DFT results

| Formula | Space group | System | Method | Result |
|---|---|---|---|---|
| Pb11CdSn4Te16 | Cm | - | HSEsol | formation energy per atom -0.39 eV/atom |
| Mg2Sn2As3P | C2 | - | r2SCAN | average volume per atom 27.0 Å³ per atom |
| C11b Hf2Cu | - | (001) facet | the study of adsorption in BEEF-vdW (on RPBE's structures) | BEEF-vdW ensemble spread in ΔE_ads(OH) 0.28 eV; BEEF-vdW error estimate for E_ads(Cl) 0.17 eV; BEEF-vdW ensemble spread of the difference between the Cl* and OH* binding energies 0.15 eV |
| monoclinic copper germanium sulphide | Cc | - | r2SCANh | total magnetic moment per atom 0.00 Bohr magnetons per atom |
| In2Ga3As3S3 | Pmm2 | (010) surface | r2SCAN+rVV10 | valence band maximum below the vacuum level 6.01 eV |
| Ga2Ge2O7 | C2/c | - | r2SCAN | average volume per atom 12.0 Å³ per atom |
| In2S3 | I41/amd | - | r2SCAN, averaged at 300 K, over all directions | average hole effective mass 1.58 mₑ |
| Sr3Sb2Te2S4 | R-3m | - | r2SCAN+rVV10 | formation energy per atom -1.42 eV/atom |
| As4Se4 | P21/c | (010) surface | r2SCAN+rVV10 | E_surf 0.18 J/m² |
| LaNiGe2 | Cmcm | - | r2SCAN | compression modulus 101 GPa |
| HfCoGa | P-62m | (11-21) surface | r2SCAN | adsorption energy E_ads of O at the r2SCAN level -2.393 eV |
| Bi2Ir2O7 | Fd-3m | - | r2SCAN+rVV10 | modulus of rigidity (G) 90 GPa; Young's modulus (Y) 236 GPa |